First-principles data

Within HSE, a neutral Zr vacancy in ScZrSi (P4/nmm) (24-atom cell) is found to have a density of states N(E) averaged over approximately E_F ± 0.4 eV of 0.567 states/eV per atom.